First-principles data

- TiSiC2 in P3m1, no. 156, In_Si (site 2 of 3), 1 in 9: RPBE (remark: doubtful) net spin magnetization integrated over the cell 0.458 μ_B, largest on-site spin moment 0.035 μ_B
- In5AlP6 in P-4m2, no. 115, Va_P× (site 2 of 3), 24-atom cell: revPBE+D3(BJ) (remark: doubtful: the moment doesn't fit the electron count, so bands are partly filled on this k-mesh) net spin magnetization integrated over the cell 0.852 μ_B, largest on-site spin moment 0.041 μ_B
- CsCrS2 in R-3m, no. 166, Sb_S, 1 in 14: DFT-r2SCAN (remark: doubtful) net spin magnetization integrated over the cell 20 μ_B
- Sc4C3 in R-3m, no. 166, N_C (6-fold site), 16.7% N: DFT (LDA) (remark: doubtful) net spin magnetization integrated over the cell 0.320 μ_B, largest on-site spin moment 0.053 μ_B
- LiSrTiH6 in F-43m, V substituting for Ti, 1 in 4: DFT-PBEsol (remark: doubtful) net spin magnetization integrated over the cell 5 μ_B, largest on-site spin moment 2.030 μ_B
- α-quartz GeO2 in P3221, neutral Ge vacancy, 27-atom cell: DFT-PBE net spin magnetization integrated over the cell 4 μ_B, largest on-site spin moment 0.829 μ_B
- M'-YTaO4 in P2/c, H substituting for O (3-fold site), 1 in 16: DFT-PBEsol net spin magnetization integrated over the cell 1 μ_B, largest on-site spin moment 0.541 μ_B
- ilmenite-type MnNiO3 in R-3, neutral O interstitial, 40-atom cell: r2SCAN+rVV10 net spin magnetization integrated over the cell 8 μ_B, largest on-site spin moment 2.424 μ_B
- HfO2 (hafnium oxide) in P4_2/nmc, no. 137, Va_Hf×, 24-atom cell: DFT-r2SCAN net spin magnetization integrated over the cell 4 μ_B, largest on-site spin moment 0.672 μ_B
- ordered Mg0.2Zn0.8O in Cm, no. 8, N_O (site 1 of 5), 1 in 15: PBEsol+D3 net spin magnetization integrated over the cell 1 μ_B, largest on-site spin moment 0.403 μ_B
- ordered Hf0.25Zr0.75O2 in Amm2, no. 38, N_O (site 1 of 6), 6.25% N: vdW-DF-C09 net spin magnetization integrated over the cell 1 μ_B, largest on-site spin moment 0.608 μ_B
- FePb2TaO6 in Fm-3m, no. 225, Mg_Fe, 1 in 4: WC (remark: doubtful: the moment doesn't fit the electron count, so bands are partly filled on this k-mesh) net spin magnetization integrated over the cell 9.763 μ_B, largest on-site spin moment 2.745 μ_B
- ordered Ga0.5Al0.5P in Cm, no. 8, Va_P× (site 3 of 6), 36-atom cell: DFT (LDA) (remark: doubtful) net spin magnetization integrated over the cell 0.385 μ_B, largest on-site spin moment 0.082 μ_B
- HgAl2S4 in I41/amd, Tl substituting for Hg, 1 in 4: DFT-PBE (remark: doubtful) net spin magnetization integrated over the cell 0.217 μ_B, largest on-site spin moment 0.050 μ_B
- Sc5InN6 in Cmmm, no. 65, Mn_Sc (site 1 of 3), 1 in 10: DFT-r2SCAN (remark: doubtful: the moment doesn't fit the electron count, so bands are partly filled on this k-mesh) net spin magnetization integrated over the cell 3.853 μ_B, largest on-site spin moment 3.687 μ_B
- Sc2CSe in R3m, no. 160, Va_Sc× (7-fold site), 28-atom cell: DFT-PBE net spin magnetization integrated over the cell 3 μ_B, largest on-site spin moment 0.697 μ_B
- cubic BaZrO3 in Pm-3m, Fe substituting for Zr, 14.3% Fe: DFT-PBEsol net spin magnetization integrated over the cell 4 μ_B, largest on-site spin moment 3.442 μ_B
- ordered Mg0.4Zn0.6O in R-3m, no. 166, Cu_Zn (site 1 of 2), 16.7% Cu: DFT-PBE net spin magnetization integrated over the cell 1 μ_B, largest on-site spin moment 0.573 μ_B
- AlTaO4 (aluminum tantalate) in Pbcn, no. 60, Va_Al×, 48-atom cell: DFT-r2SCAN net spin magnetization integrated over the cell 3 μ_B, largest on-site spin moment 0.432 μ_B
- K2NiO2 in I4/mmm, no. 139, Ba_K, under -1% of biaxial strain in the (001) plane, 1 in 10: DFT-PBEsol net spin magnetization integrated over the cell 9 μ_B, largest on-site spin moment 1.141 μ_B
- Ti3SnS8, Nb_Ti in a sheet, 1 in 9: DFT-HSE06 net spin magnetization integrated over the cell 0.996 μ_B, largest on-site spin moment 0.215 μ_B
- InGaAlAs3 in P3m1, no. 156, Zn_Al (site 2 of 2), 25% Zn: DFT-r2SCAN (remark: doubtful) net spin magnetization integrated over the cell 0.328 μ_B, largest on-site spin moment 0.084 μ_B
- Cd3SSeTe in P1, no. 1, As_Te (site 1 of 2), 1 in 4: PBEsol+D3 (remark: doubtful: the moment doesn't fit the electron count, so bands are partly filled on this k-mesh) net spin magnetization integrated over the cell 0.555 μ_B, largest on-site spin moment 0.200 μ_B
- Mo2SSeTe2 in Cm, no. 8, Va_Te× (site 4 of 4), 24-atom cell: DFT-PBE (remark: doubtful) net spin magnetization integrated over the cell 0.104 μ_B, largest on-site spin moment 0.070 μ_B